Simulation summary

crystal, case, method, remark, initial-state Ga 1s core-level binding energy shift relative to the Ga average in the defect-free film [eV], "Ga 1s binding energy shift without final-state effects, relative to the same atom in the absence of the defect [eV]"
low-density a-InGaZnO₄ (ρ = 5.53 g/cm³), "Ga atom (bonded to 4 O; 3.07 Å from the defect) at an O vacancy holding two H (charge +2; as one H on metal and a hydroxyl; the missing O was bonded to 4 In; nearest metals In at 2.3 Å, In at 2.3 Å, In at 2.3 Å, In at 2.6 Å and Ga at 3.6 Å)", DFT-r2SCAN, "not checked against measurements; a learned potential made the glass; without the cell's charged background, about 0.2 eV higher per unit of positive charge; with the core hole its sign may differ", 0.03, 0.33